α-Al2O3 (R-3c), Ag on Al's site, charge +1, spin 1/2, about C1 symmetry, nucleus: O with 3 Al at 1.83 to 1.94 Å and 1 Ag at 2.07 Å, 2.07 Å from the atom with the most spin
functional: DD-PBE0 on HSE06 geometries
isotropic part of the ¹⁷O hyperfine tensor: -65.8 MHz
anisotropic ¹⁷O hyperfine coupling constant b (A∥ = a + 2b): -40.0 MHz
nuclear quadrupole coupling constant of ¹⁷O: -4.25 MHz
atomic spin population (Voronoi partitioning): 0.226 electrons

tetragonal hafnium orthosilicate (HfSiO₄) (I4₁/amd, tetragonal), (Y_{Hf} + Hᵢ) complex, charge -1, spin 1/2, about C1 symmetry, nucleus: O with 1 Si at 1.65 Å and 2 Hf at 2.13 to 2.20 Å, 2.11 Å from the atom with the most spin
functional: HSE06
remark: this charge is never the stable one
isotropic part of the ¹⁷O hyperfine tensor: -33.0 MHz
anisotropic ¹⁷O hyperfine coupling constant b (A∥ = a + 2b): -9.05 MHz
atomic spin population (Voronoi partitioning): 0.050 electrons
N_s↑ − N_s↓ in the atom's PAW sphere: 0.004 electrons
PAW-sphere p spin population of the atom: 0.041 electrons

ordered Hf₀.₅Zr₀.₅O₂ (Pc, monoclinic), (La_{Hf} + V_{O}) complex, polar orthorhombic phase, Hf and Zr in alternate (001) planes, charge 0, spin 1/2, on the O site with 2 Hf and 1 Zr at a mean 2.11 Å, about C1 symmetry, nucleus: O with 2 Hf at 2.12 to 2.24 Å and 2 Zr at 2.15 to 2.20 Å, 2.2 Å from the atom with the most spin
functional: HSE06
isotropic part of the ¹⁷O hyperfine tensor: -10.4 MHz
anisotropic ¹⁷O hyperfine coupling constant b (A∥ = a + 2b): -1.42 MHz
nuclear quadrupole coupling constant of ¹⁷O: -1.23 MHz
quadrupolar asymmetry parameter η_Q: 0.28
atomic spin population (Voronoi partitioning): 0.011 electrons
N_s↑ − N_s↓ in the atom's PAW sphere: 0.001 electrons

monoclinic zirconium dioxide, (Ga_{Zr} + N_{O}) complex, charge +3, spin 1/2, on the O site with 3 Zr at a mean 2.09 Å, about C1 symmetry, nucleus: O with 1 N at 1.29 Å and 2 Zr at 2.18 to 2.43 Å, 1.29 Å from the atom with the most spin
functional: HSE06
isotropic part of the ¹⁷O hyperfine tensor: -24.2 MHz
anisotropic ¹⁷O hyperfine coupling constant b (A∥ = a + 2b): -43.5 MHz
nuclear quadrupole coupling constant of ¹⁷O: -11.6 MHz
quadrupolar asymmetry parameter η_Q: 0.54
atomic spin population (Voronoi partitioning): 0.243 electrons
N_s↑ − N_s↓ in the atom's PAW sphere: 0.004 electrons

monoclinic HfO2 (P21/c), N on O's site next to Ti on Hf's site, charge +2, spin 1/2, on the O site with 3 Hf at a mean 2.08 Å, about C1 symmetry, nucleus: O with 3 Hf at 2.04 to 2.12 Å, 2.8 Å from the atom with the most spin
functional: r2SCAN on HSE06 geometries
remark: in a test radical the isotropic part was over 25% off the all-electron value
isotropic part of the ¹⁷O hyperfine tensor: -6.62 MHz
anisotropic ¹⁷O hyperfine coupling constant b (A∥ = a + 2b): -3.45 MHz

β-gallium(III) oxide, (Al_{Ga} + Fe_{Ga}) complex, charge +1, spin 2, on the Ga site with 6 O at a mean 2.00 Å and the Ga site with 6 O at a mean 2.00 Å, about C1 symmetry, nucleus: O with 2 Ga at 1.84 to 1.94 Å and 1 Fe at 1.97 Å, 1.97 Å from the atom with the most spin
functional: DD-PBE0 on HSE06 geometries
remark: the ground state is unsure
isotropic part of the ¹⁷O hyperfine tensor: -20.5 MHz
anisotropic ¹⁷O hyperfine coupling constant b (A∥ = a + 2b): -4.35 MHz
nuclear quadrupole coupling constant of ¹⁷O: 4.63 MHz
atomic spin population (Voronoi partitioning): 0.179 electrons

rutile GeO2 (P42/mnm), Rh on Ge's site, charge 0, spin 1/2, about D2h symmetry, nucleus: O with 2 Ge at 1.86 to 1.89 Å and 1 Rh at 1.95 Å, 1.95 Å from the atom with the most spin, mean of 4 alike
functional: PBEsol on HSE06 geometries
isotropic part of the ¹⁷O hyperfine tensor: -2.36 MHz
anisotropic ¹⁷O hyperfine coupling constant b (A∥ = a + 2b): -8.29 MHz
nuclear quadrupole coupling constant of ¹⁷O: 7.73 MHz
atomic spin population (Voronoi partitioning): 0.048 electrons

bixbyite yttria, (Al_{Y} + Si_{Y}) complex, charge 0, spin 1/2, on the Y site with 6 O at a mean 2.28 Å and the Y site with 6 O at a mean 2.28 Å, about C1 symmetry, nucleus: O with 1 Si at 1.66 Å and 3 Y at 2.47 to 2.79 Å, 2.72 Å from the atom with the most spin
functional: HSE06
remark: this charge is never the stable one
isotropic part of the ¹⁷O hyperfine tensor: -35.4 MHz
anisotropic ¹⁷O hyperfine coupling constant b (A∥ = a + 2b): -1.95 MHz
nuclear quadrupole coupling constant of ¹⁷O: -4.00 MHz
quadrupolar asymmetry parameter η_Q: 0.18
atomic spin population (Voronoi partitioning): 0.051 electrons
N_s↑ − N_s↓ in the atom's PAW sphere: 0.004 electrons

zinc(II) oxide (ZnO), Os_{Zn} defect, charge +3, spin 1/2, about Cs symmetry, nucleus: O with 1 Os at 1.85 Å and 3 Zn at 2.12 to 2.19 Å, 1.85 Å from the atom with the most spin, mean of 2 alike
functional: PBEsol on HSE06 geometries
isotropic part of the ¹⁷O hyperfine tensor: -1.29 MHz
anisotropic ¹⁷O hyperfine coupling constant b (A∥ = a + 2b): -5.88 MHz
nuclear quadrupole coupling constant of ¹⁷O: 5.63 MHz
atomic spin population (Voronoi partitioning): 0.031 electrons

α-quartz silicon dioxide, (S_{O} + Zr_{Si}) complex, charge +3, spin 1/2, about C1 symmetry, nucleus: O with 2 Si at 1.59 to 1.64 Å, 3.88 Å from the atom with the most spin
functional: r2SCAN on HSE06 geometries
remark: in a test radical the isotropic part was over 25% off the all-electron value
isotropic part of the ¹⁷O hyperfine tensor: -3.96 MHz
anisotropic ¹⁷O hyperfine coupling constant b (A∥ = a + 2b): -0.86 MHz

anatase TiO2 (I41/amd), vanadium (V, which isn't a vacancy) on Ti's site, charge +2, spin 1/2, about C1 symmetry, nucleus: O with 1 V at 1.79 Å and 2 Ti at 2.08 to 2.10 Å, 2.62 Å from the atom with the most spin
functional: PBEsol on HSE06 geometries
remark: a lower, rearranged state exists
isotropic part of the ¹⁷O hyperfine tensor: -6.74 MHz
anisotropic ¹⁷O hyperfine coupling constant b (A∥ = a + 2b): -11.5 MHz
nuclear quadrupole coupling constant of ¹⁷O: -1.66 MHz
atomic spin population (Voronoi partitioning): 0.074 electrons